First-principles data

PtAg3Cu4 (Pmm2, No. 25), +1% equibiaxial strain in (100) by r2SCAN meta-GGA -> DOS within ~0.2 eV of EF 0.230 states/eV per atom, strain energy per atom 0.981 meV per atom, average in-plane stress (tensile positive) 1.154 GPa
SrMg2La (Fm-3m, No. 225) by BLYP+U+SOC -> DOS within ~0.2 eV of EF 1.062 states/eV per atom
Nb3CrC3 (R3m, No. 160), +1.5% equibiaxial strain in (0001) by WC -> DOS within ~0.2 eV of EF 0.378 states/eV per atom
TiNbSi4 (F222), -3.6% uniaxial strain along [010] by r2SCAN meta-GGA -> DOS within ~0.2 eV of EF 0.244 states/eV per atom, strain energy per atom 20.57 meV per atom, uniaxial stress (tension positive) -13.15 GPa
SrNiS3 (P63/mmc, No. 194) by OFR2 -> DOS within ~0.2 eV of EF 0.357 states/eV per atom
CoAgCu2Al6 (P3m1, No. 156) by r2SCAN meta-GGA -> DOS within ~0.2 eV of EF 0.176 states/eV per atom, arithmetic mean of the Voigt and Reuss shear moduli 80.73 GPa, polycrystalline Young's modulus (Hill) 198.5 GPa, C11 225.1 GPa, C12 80.25 GPa, C13 51.46 GPa
NiH3 (R-3c) by DFT (PBEsol) -> DOS within ~0.2 eV of EF 0.184 states/eV per atom
CoNi4Al5 (P3m1, No. 156), -1.2% equibiaxial strain in (0001) by DFT-LDA -> DOS within ~0.2 eV of EF 0.695 states/eV per atom, near-EF spin polarization -19.58 %, largest local spin magnetic moment μ_spin 0.868 μ_B, strain energy per atom 3.212 meV per atom, average in-plane stress (tensile positive) -3.560 GPa